First-principles data

[r2SCAN+U] Mg30MnVO32 [P4/mmm, No. 123]: enthalpy of formation = -2.98 eV atom⁻¹
[r2SCAN with independent particles and HSE06's gap, where absorption reaches 1 per μm] rhombohedral perovskite LAO, gap: HSE06, wavelength: 589, thickness: 500 (remark: 0.44 eV above the gap): photon energy at α = 1 × 10⁴ cm⁻¹ = 5.92 eV